Calculations on Ir2LuB2N (space group I4/mmm) with r2SCAN-L yield a D(E) averaged from about 0.4 eV below to about 0.4 eV above EF of 0.190 states/eV per atom.
With vdW-DF3-opt1, we obtain for GaCuCa2 (space group Fm-3m) a min. optical phonon freq. at Γ (imag. as negative) of 73.20 cm-1.
Calculations on ZnCdMg2Te4 (space group P-4m2) with vdW-DF-cx yield a calculated smallest valence-to-conduction band gap at the same k-point of 1.433 eV.
With DFT (LDA), we obtain for In2CuNb (space group P4/mmm) a ΔEf of -0.01 eV atom⁻¹.
With DFT-HSE06, we obtain for In5N4As (space group Imm2) a calculated band gap of 0.00 eV.
With DFT-HSE06, we obtain for GaCs4Br5 (space group I4) a ΔEf of -1.68 eV atom⁻¹.
Calculations on MgSr5S6 (space group C2/m) (on the lattice of Ca5MgS6) with DFT-HSE06 yield a calculated smallest valence-to-conduction band gap at the same k-point of 3.687 eV.
Calculations on ZnMgSe2 (space group Pmn21) with DFT-r2SCAN yield an electron effective mass m* of 0.18 m_e.
Calculations on AlCdPt2 (space group P4/mmm) (on the lattice of Pt2CdZn) with DFT-HSE06 yield a calculated band gap of 0.00 eV.
Calculations on Ge2SiN4 (space group Imma) with DFT-r2SCAN (remark: without LO-TO splitting) yield a highest-frequency Γ mode without LO–TO splitting of 902 cm-1.
With DFT-PBEsol, we obtain for Cu3SbS4 (space group P-43m) (+2.4% uniaxial strain along [111], other dimensions held) a min. optical phonon freq. at Γ (imag. as negative) of 73.96 cm-1.
With DFT-HSE06, we obtain for FeCaOS (space group P21) (+2.4% biaxial strain in the (100) plane, other dimensions held) a highest phonon frequency at q = 0 for the cell used in the calculation of 562.7 cm-1, a largest on-site spin moment of 3.358 Bohr magnetons, a strain energy per atom of 10.46 meV atom⁻¹ and an average in-plane stress (σxx + σyy)/2 (tensile > 0) of 3.754 GPa.
Calculations on AgBC4N4 (space group P-43m) (-1% uniaxial strain along [001]) with DFT-r2SCAN yield an ε(0) of 3.1.
With HSE06+BSE, we obtain for MoLi3O3F3 (space group R3) (at 6 GPa) an Eb (lowest direct exciton) of 2.810 eV, a lowest dipole-allowed exciton energy of 4.193 eV and an index of refraction at 589 nm (excitons included) of 1.828.
Calculations on chalcopyrite GaAgS2 (space group I-42d) (-4.5% biaxial strain in the (001) plane) with DFT-r2SCAN yield a lattice parameter along the a axis of 5.497 Å, a unit cell dimension c of 11.07 Å, a density ρ of 4.798 g/cm^3, an average nearest-neighbour interatomic distance of 2.335 Å, a shortest S–neighbor distance in the first coordination shell of 2.278 Å and a maximum first-shell bond length around sulfur of 2.505 Å. Experimentally, unstrained GaAgS2 (chalcopyrite, I-42d) has a = 5.74 Å (X-ray diffraction) and a density of 4.72 g/cm³ (X-ray).
With HISS, we obtain for InZnY2 (space group P4/mmm) (+2.4% uniaxial strain along [001], other dimensions held) a calculated band gap of 0.00 eV.
With MACE-MPA-0 (machine-learned potential), we obtain for NbAg2Au (space group I4/mmm) (remark: doubtful: it relaxed to a cell whose proportions differ from the given one's by over 8%) a K0 of 128 GPa.
Calculations on Hf2CO (space group I41/amd) with DFT-r2SCAN yield a density ρ of 13.14 g/cm^3, an average nearest-neighbour interatomic distance of 2.224 Å, a lattice parameter along the a axis of 4.565 Å, a unit cell dimension c of 9.339 Å and a mean distance d_avg of the 6 nearest atoms from the O site of 2.346 Å.
Calculations on GeSi10C (space group P3m1) with SOGGA yield a min. optical phonon freq. at Γ (imag. as negative) of 60.02 cm-1.
With DFT-r2SCAN, we obtain for ZrRuPdGa (space group I-4m2) a (ρλ)_ab of 98.03 10⁻¹⁶ Ω m² and a ρλ along the c-axis of 5.980 10⁻¹⁶ Ω m².
Calculations on SnGe5Si2 (space group Pmm2) with DFT-HSE06 yield a calculated smallest valence-to-conduction band gap at the same k-point of 0.837 eV.
Calculations on Al5SbAs4 (space group Immm) with DFT (LDA) yield a calculated band gap of 0.00 eV.
With DFT-PBEsol, we obtain for Cd3Ba3SbAs2H3 (space group R3) (on the lattice of Ba3Mg3SbAs2H3) a min. optical phonon freq. at Γ (imag. as negative) of 59.16 cm-1.
Calculations on Au4PtBa (space group Cmmm) (at 4 GPa) with LAK yield a D(E) averaged from about 0.2 eV below to about 0.2 eV above EF of 0.269 states/eV per atom.
With DFT-HSE06, we obtain for B2 NiAl (space group Pm-3m) (-2% uniaxial strain along [110]) a calculated band gap of 0.00 eV. In the lab, unstrained NiAl (CsCl structure, Pm-3m) shows a band gap of 0 eV (metallic, no gap).
With DFT-r2SCAN, we obtain for half-Heusler BiPdLa a Poisson's ratio νH in the Hill approximation of 0.302, a polycrystalline longitudinal elastic wave velocity vl of 3.681 km/s, a transverse wave speed cT in a polycrystalline solid of 1.960 km/s and a ΘD (elastic) of 215.5 K.
Calculations on beta-CdAg2I4 (space group I-42m) (+2.4% biaxial strain in the (100) plane) with GFN1-xTB (tight binding) (remark: without LO-TO splitting) yield a highest-frequency Γ mode without LO–TO splitting of 154 cm-1.
Calculations on barium monoferrite (Fe2BaS4) (space group I4/m) with DFT-HSE06 yield a min. optical phonon freq. at Γ (imag. as negative) of -47.01 cm-1.
Calculations on BaHCl2 (space group P2/m) with DFT-r2SCAN yield a mean nearest-neighbor distance dNN(Cl) of 2.941 Å.
With DFT-HSE06, we obtain for Ca2PH (space group P-3m1) a calculated band gap of 1.41 eV.
With r2SCAN+D3(BJ), we obtain for ThZnBr6 (space group C2/m) an electron effective mass m* of 0.65 m_e.
Calculations on Ni5Ta (space group Cmmm) with rev-vdW-DF2 yield a volume of 11.7 Å³ per atom.